{"formula": "WHf5Cr2N8", "sg": "Cm", "xc": "DFT (PBEsol)", "remark": "not the ground state", "energy of formation [eV per atom]": -1.11}
{"formula": "tetragonal NaCuF2", "sg": "P4/mmm", "xc": "DFT (PBE)", "energy of formation [eV per atom]": -1.72}
{"formula": "cubic KLaZr2O6", "sg": "Fm-3m", "xc": "r2SCAN meta-GGA", "energy of formation [eV per atom]": -3.38}
{"formula": "tetragonal Cd2SnGeAs4", "sg": "I-4", "xc": "DFT-LDA", "remark": "doubtful: it includes the strain energy of another functional's geometry", "energy of formation [eV per atom]": -0.05}
{"formula": "trigonal Co4Ag5Sn3", "sg": "P3m1", "xc": "DFT (PBEsol)", "energy of formation [eV per atom]": 0.17}
{"formula": "Ti4NbN5", "sg": "I4/m", "xc": "PET-OMat-S (machine-learned potential)", "energy of formation [eV per atom]": -1.61}
{"formula": "Ge3N4", "sg": "P31c", "xc": "r2SCAN meta-GGA", "remark": "doubtful: it includes the strain energy of another functional's geometry", "energy of formation [eV per atom]": -0.16, "experiment": "Ge3N4 (phase not stated): formation enthalpy -65.3 kJ/mol, or -0.0967 eV/atom (298 K)"}
{"formula": "ZnSiO3", "sg": "Ibam", "xc": "DFT (PBE)", "energy of formation [eV per atom]": -2.25, "experiment": "ZnSiO3 (orthorhombic, Pbca): formation enthalpy -1232 kJ/mol"}